Computed values

compound & case & theory & remark & energy change on moving the solute from its most stable bulk Rh site to the most stable segregation site (negative if bound) [eV] \\
\hline
F at the Σ9 (114)[1$\bar{1}$0] symmetric tilt boundary in face-centred cubic Rh & solute coverage 0.82 atoms/nm² & r2SCAN & this method missed its lab check & -0.87 \\